Computed values

1. Ba2AlTaO6 [P4/mmm]: HSE computed smallest direct gap 2.603 eV
2. SrPtSeO6 [P312], on the lattice of SrPtWO6: PBE0 computed smallest direct gap 4.247 eV
3. ZrIrP [F-43m]: HSE computed smallest direct gap 1.586 eV
4. NaTe [C2/m]: HSE computed smallest direct gap 1.348 eV
5. wurtzite BeO, -1% uniaxial strain along [1-100]: evGW0@r2SCAN computed smallest direct gap 11.25 eV [observed: unstrained BeO (P63mc): band gap = 10.6 eV]
6. Al3P2As [I-4m2], +0.5% biaxial strain in the (001) plane: GGA-PBEsol computed smallest direct gap 1.742 eV
7. ScI3 [R-3], +3% biaxial strain in the (0001) plane: HSE06+D3 computed smallest direct gap 3.466 eV, strain energy per atom 7.566 meV per atom, mean biaxial stress (tension positive) 0.994 GPa
8. RbAgAu2Se2 [C2/m], on the lattice of CsAgAu2Se2: GGA-PBEsol computed smallest direct gap 1.704 eV